Simulation summary

compound	space group	case	functional	result	observed
Ti$_{5}$Na$_{2}$O$_{10}$	P2/m	-	r²SCAN	ΔH$_{f}$ -2.99 eV atom⁻¹	-
Mg$_{17}$Sb$_{4}$Te$_{11}$(100) surface	Imm2	-	r2SCAN+rVV10	surface energy σ 0.48 J/m2	-
PdCu$_{2}$GeO$_{4}$	C2/m	-	r²SCAN	theoretical band gap 0.94 eV	-
Zr5In4	P4/mmm	-	r²SCAN	modulus of elasticity in shear 44 GPa; modulus of elasticity 115 GPa	-
brunogeierite (iron(II) orthogermanate)	-	-	HSE	theoretical band gap 2.15 eV	optical gap 2.3 eV (spinel, single crystal, approximate, optical absorption edge)
ScCu$_{4}$O$_{5}$	I4/m	-	r2SCAN+rVV10	net spin moment 0.30 μB/atom	-
CeBa$_{2}$N$_{2}$	C2/m	-	r2SCAN+rVV10	energy above the lowest-energy combination of other phases 41 meV per atom; DOS at E$_{F}$ 0.69 per eV per atom	-
Mo$_{2}$W$_{2}$V	I4/mmm	dilute limit of Cu doping	r²SCAN	enthalpy of dissolution per Cu atom 1.63 eV; solution energy of Cu at the solubility limit 1.63 eV; Cu solute misfit volume ΔV -0.8 Å3; heat of solution at saturation minus that from the element 0.00 eV	-